DFT results

Within DFT-PBEsol, monoclinic Li6YLuAs4 in C2/m, No. 12 is found to have a polycrystalline shear modulus in the Voigt-Reuss-Hill approximation of 49.80 GPa, a Hill Young's modulus E_H of 116.4 GPa, a maximum zone-centre phonon frequency ω_max of the modelled cell of 471.4 cm⁻¹, an enthalpy of mixing ΔH_mix from the P-3m1 end members Li3YAs2 and Li3LuAs2 of 0.987 meV atom⁻¹, a ν_H of 0.169 and an isotropic aggregate V_P of 4.989 km s⁻¹. perovskite KZnF3 was studied in DFT (r2SCAN), where its calculated band-gap energy equals 4.58 eV. trigonal Sc2HfCu2 in P-3m1, No. 164 was studied in DFT (r2SCAN), where its D_calc equals 6.829 g cm⁻³, its ⟨d_NN⟩ equals 2.702 Å, its lattice constant a equals 4.448 Å, its lattice constant c equals 5.611 Å and its average distance from the Cu site to its 11 nearest neighbors equals 2.830 Å. Within DFT-PBEsol, monoclinic ordered PbS0.25Te0.75 in C2/m, No. 12 (under uniaxial strain of +1.5% in the [010] direction) is found to have a ΔE vs. the undeformed cell of 1.081 meV atom⁻¹ and a tension-positive uniaxial stress of 0.744 GPa. Within HSEsol, trigonal HfSn3S3Se5 in P3m1, No. 156 (+1.5% strain along the [11-20] axis, no transverse cell relaxation) is found to have a calculated band-gap energy of 1.05 eV. NbBTe in R-3m was studied in HSE06+D3(BJ), where its min. optical phonon freq. at Γ (imag. as negative) equals 89.36 cm⁻¹. Within DFT (r2SCAN), cubic SrHg3F8 in Pm-3m, No. 221 is found to have a D_calc of 7.864 g cm⁻³, a ⟨d_NN⟩ of 2.426 Å, a lattice constant a of 5.622 Å, a mean separation ⟨d⟩ between strontium and its 8 closest neighbors of 2.472 Å and a mean separation ⟨d⟩ between mercury and its 8 closest neighbors of 2.422 Å. orthorhombic Pb3O4 in Pbam, No. 55 (under uniaxial strain of +1.5% in the [010] direction) was studied in DFT-PBEsol, where its calculated direct gap E_g,dir equals 1.559 eV. In3AlAs2P2 in Fmm2 was studied in DFT (LDA), where its calculated direct gap E_g,dir equals 0.651 eV. monoclinic K2CaPbO4 in P2/m, No. 10 was studied in hybrid DFT (HSE06), where its average distance from the Ca site to its 6 nearest neighbors equals 2.370 Å. Within DFT-PBEsol, SnCSi3 in Cm is found to have a calculated band-gap energy of 0.00 eV. Within DFT-PBEsol, cubic Mg6Si2N in Fm-3m, No. 225 is found to have an electronic density of states near the Fermi level (within about 0.2 eV) of 0.426 states/eV per atom, a polycrystalline shear modulus in the Voigt-Reuss-Hill approximation of 43.37 GPa, a Hill Young's modulus E_H of 107.0 GPa, a second-order elastic constant C11 of 110.5 GPa, a second-order elastic constant C12 of 45.33 GPa and a second-order elastic constant C44 of 52.54 GPa. Within hybrid DFT (HSE06), monoclinic BaSr4N2O2 in C2/m, No. 12 is found to have a calculated direct gap E_g,dir of 1.411 eV. tetragonal Ti3Ru in P4/mmm, No. 123 was studied in DFT (r2SCAN), where its mean atomic volume equals 15.8 Å³ per atom. Experiment gives GeSe (Pnma) a density of 5.6 g/cm³. GeSe in P3m1 was studied in r2SCAN+rVV10, where its lattice constant a equals 3.654 Å, its lattice constant c equals 4.567 Å, its D_calc equals 4.766 g cm⁻³ and its ⟨d_NN⟩ equals 2.547 Å. Within DFT (LDA), rhombohedral PdInO2 in R-3m, No. 166 is found to have an electronic density of states near the Fermi level (within about 0.2 eV) of 0.210 states/eV per atom and an average v_F of 4.800 10⁵ m/s. Within DFT-PBEsol, CsLiPtF6 in P312 (on the lattice of RbLiPtF6) is found to have a min. optical phonon freq. at Γ (imag. as negative) of 49.43 cm⁻¹, a one-third of the trace of the high-frequency dielectric tensor of 2.385, a directionally averaged long-wavelength refractive index of 1.544 and a double refraction (n_e − n_o) of -0.014. Within DFT (r2SCAN), tetragonal KTl2TaSe4 in I-42m, No. 121 is found to have a harmonic mean of the directional hole effective masses of 0.596 m_e. cubic Na2PbZnF6 in Fm-3m, No. 225 was studied in DFT-PBEsol, where its electron effective mass m* equals 0.75 m_e. TaW2Ti in Pm was studied in DFT-PBEsol, where its min. optical phonon freq. at Γ (imag. as negative) equals 126.5 cm⁻¹, its total EPC strength λ equals 0.554 and its conduction-electron mean free path at 300 K equals 4.968 nm. tetragonal SrBe2N2 in I4/mcm, No. 140 was studied in PET-OMAD-S (machine-learned potential), where its min. optical phonon freq. at Γ (imag. as negative) equals 124.9 cm⁻¹. orthorhombic ordered Hg0.75Zn0.25Te in Amm2, No. 38 (at a pressure of 4 GPa) was studied in DFT (r2SCAN), where its mean atomic volume equals 31.1 Å³ per atom. orthorhombic BaSrCu3O5 in Amm2, No. 38 (biaxial ε_∥ = -2%, (001) plane) was studied in MACE-MPA-0 (machine-learned potential) (remark: without LO-TO splitting), where its highest-frequency Γ mode without LO–TO splitting equals 531 cm⁻¹. Within MACE-MPA-0+D3(BJ) (machine-learned potential), Mo2SSe2Te in R3m (+2.4% biaxial strain in the (0001) plane) is found to have a ΔE vs. the undeformed cell of 12.77 meV atom⁻¹ and a mean in-plane normal stress in the tension-positive convention of 4.149 GPa.